r²SCAN predicts that boron at the arsenic position in AlAs (aluminum arsenide) (in the q = -2 charge state) has a direction-independent on-site spring constant k of boron of 14.6 eV/Å².
r²SCAN gives boron at the indium position in InP (indium phosphide) (charge state q = 0) a direction-independent on-site spring constant k of boron of 8.9 eV/Å².
PBEsol predicts that boron at the indium position in InAs (indium arsenide) (charge state q = 0) (remark: the host's gap nearly or wholly closes in this functional) has a direction-independent on-site spring constant k of boron of 8.3 eV/Å².
r²SCAN gives boron at the arsenic position in GaAs (gallium arsenide) (in the q = -2 charge state) a direction-independent on-site spring constant k of boron of 13.8 eV/Å².
PBEsol predicts that boron at the silicon position in zinc blende silicon carbide (in the q = -1 charge state) has a direction-independent on-site spring constant k of boron of 16.0 eV/Å².